An O atom (bonded to 3 Zn; to 4 Zn without the defect; 3.85 Å from the defect) at an O vacancy with one H 3.5 Å away (charge -1; as H on metal; the missing O was bonded to 1 In and 3 Zn; the metals nearest to the vacant site are In at 1.6 Å, Zn at 1.9 Å, Zn at 2.6 Å, Zn at 2.6 Å and Zn at 3.0 Å) in amorphous indium zinc oxide with an atomic In:Zn ratio of 1:5 was studied in r2SCAN (remark: not checked against measurements; a learned potential made the glass; metals trap two of the electrons, and in HSE06 such forms are almost never as stable as charge +1; includes a lasting rearrangement of the glass; without the cell's charged background, about 0.2 eV higher per unit of positive charge; with the core hole its sign may differ), where its initial-state O 1s binding-energy shift (relative to its element's mean in the defect-free film) equals -0.69 eV and its initial-state O 1s binding-energy shift (relative to the same atom without the defect) equals -0.07 eV.
An O atom (bonded to 1 In, 1 Ga and 2 Zn; 3.63 Å from the defect) at an O vacancy holding one H (charge -1; as H on metal; the missing O was bonded to 1 In, 1 Ga and 1 Zn; nearest metals Zn at 1.7 Å, In at 2.0 Å, Ga at 2.6 Å, Ga at 3.4 Å and Ga at 3.6 Å) in amorphous InGaZnO4 cooled from the melt at 3 K/ps was studied in r2SCAN (remark: not checked against measurements; a learned potential made the glass; metals trap two of the electrons, and in HSE06 such forms are almost never as stable as charge +1; without the cell's charged background, about 0.2 eV higher per unit of positive charge; with the core hole its sign may differ), where its initial-state O 1s binding-energy shift (relative to its element's mean in the defect-free film) equals -0.41 eV and its initial-state O 1s binding-energy shift (relative to the same atom without the defect) equals -0.14 eV.
An O atom (bonded to 1 In and 2 Ga; to 2 In and 2 Ga without the defect; 2.29 Å from the defect) at an O vacancy (charge 0; the missing O was bonded to 1 In and 2 Ga; nearest metals Ga at 1.5 Å, In at 1.9 Å, Ga at 2.2 Å, Ga at 3.4 Å and Ga at 3.5 Å) in amorphous phase of In-Ga-Zn-O with 3:2:1 cation stoichiometry was studied in r2SCAN (remark: not checked against measurements; a learned potential made the glass; with the core hole its sign may differ), where its initial-state O 1s binding-energy shift (relative to its element's mean in the defect-free film) equals 0.06 eV and its initial-state O 1s binding-energy shift (relative to the same atom without the defect) equals 0.17 eV.
An O atom (bonded to 3 In and 1 Ga; 3.12 Å from the defect) at interstitial H (charge -1; as H on metal; nearest metals In at 1.8 Å, In at 1.9 Å, In at 2.9 Å, In at 3.0 Å and Ga at 3.7 Å) in amorphous indium gallium oxide with an atomic In:Ga ratio of 2:1 was studied in r2SCAN (remark: not checked against measurements; a learned potential made the glass; usually not the lowest form at this charge; without the cell's charged background, about 0.2 eV higher per unit of positive charge; with the core hole its sign may differ), where its initial-state O 1s binding-energy shift (relative to its element's mean in the defect-free film) equals 0.51 eV and its initial-state O 1s binding-energy shift (relative to the same atom without the defect) equals 0.12 eV.
An O atom (bonded to 2 In and 1 Ga; 3.85 Å from the defect) at two interstitial H from a split H2 (charge 0; as one H on metal and a hydroxyl; the metals nearest to either H are In at 1.9 Å, In at 2.4 Å, Ga at 2.4 Å, In at 2.5 Å and In at 2.9 Å) in amorphous indium gallium oxide with an atomic In:Ga ratio of 3:1 was studied in r2SCAN (remark: not checked against measurements; a learned potential made the glass; with the core hole its sign may differ), where its initial-state O 1s binding-energy shift (relative to its element's mean in the defect-free film) equals 0.42 eV and its initial-state O 1s binding-energy shift (relative to the same atom without the defect) equals 0.27 eV.
Within r2SCAN, an O atom (bonded to 3 Ga; 2.68 Å from the defect) (the higher in shift of 2 such) at an O vacancy holding two H (charge 0; as two H on metals; the missing O was bonded to 3 Ga; nearest metals Ga at 1.9 Å, Ga at 2.0 Å, Ga at 2.1 Å, Ga at 3.7 Å and Ga at 3.9 Å) in amorphous indium gallium oxide with an atomic In:Ga ratio of 1:5 (remark: not checked against measurements; a learned potential made the glass; with the core hole its sign may differ) is found to have an initial-state O 1s binding-energy shift (relative to its element's mean in the defect-free film) of 0.15 eV and an initial-state O 1s binding-energy shift (relative to the same atom without the defect) of 0.21 eV.